PBE run on Ba3ZrSn2O9 (P4/mmm), +2.4% biaxial strain in the (001) plane finished: me* = 0.22 m₀
rev-vdW-DF2 run on Ge4S2SeTe (Pm) (remark: doubtful) finished: me* = 0.33 m₀
WC run on Mg3PH3 (Pm-3m) finished: me* = 0.28 m₀
GLLB-SC run on SnSiC2 (P3m1) finished: me* = 0.34 m₀
LAK run on Pb2HfTiO6 (R3m) finished: me* = 1.46 m₀
AM05 run on PbZnTe2 (P-4m2) (remark: doubtful: the gap is so narrow that the bands may be inverted) finished: me* = 0.23 m₀
PBE run on ScInAl4N6 (Cm), (001)-plane biaxial strain: +3% finished: me* = 0.29 m₀
AM05 run on Ba2YTaF12 (C222), -2% strain applied along the [010] axis (remark: doubtful) finished: me* = 6.57 m₀
PBEsol run on chalcopyrite AgInS2 (I-42d) (remark: doubtful: the gap is so narrow that the bands may be inverted) finished: me* = 0.06 m₀
GLLB-SC run on fluorite-type barium chloride (remark: doubtful) finished: me* = 0.90 m₀
mBJ run on SnTiSi2O8 (I-4m2) finished: me* = 5.66 m₀
PBE run on TiSi2O6 (C222), under an applied pressure of 12 GPa (remark: doubtful) finished: me* = 3.89 m₀
PBE run on titanium orthosilicate (Cmmm), (001) in-plane biaxial strain of +1%, no out-of-plane cell relaxation finished: me* = 0.81 m₀
LDA run on La2ScAlO6 (C2/m), (100)-plane biaxial strain: +1.5% finished: me* = 0.86 m₀
r2SCAN run on tetragonal barium titanate finished: me* = 0.68 m₀ [experiment: electron mass = 6.5 m_e (n-type)]
LDA run on SrSc2TiO6 (R32) finished: me* = 1.06 m₀
PBEsol run on WMoO6 (C2/m) (remark: doubtful: the gap is so narrow that the bands may be inverted) finished: me* = 0.23 m₀
LDA run on antifluorite potassium selenide, (001)-plane biaxial strain: -1.5% finished: me* = 0.30 m₀
rVV10 run on WSeTe (Cm), +1.6% biaxial strain in the (001) plane finished: me* = 0.56 m₀
LDA run on CdMg5Te6 (C2) finished: me* = 0.42 m₀
PBEsol run on kotoite (Mg3B2O6), (010) in-plane biaxial strain of -4.5%, no out-of-plane cell relaxation finished: me* = 0.46 m₀
LDA (VWN) run on MgCdZnO3 (P3m1), (0001)-plane biaxial strain: -3% finished: me* = 0.21 m₀
rSCAN run on GeSi2O6 (C2) finished: me* = 0.53 m₀
GLLB-SC run on NaLiNb2O6 (R3), -0.8% strain applied along the [0001] axis finished: me* = 1.60 m₀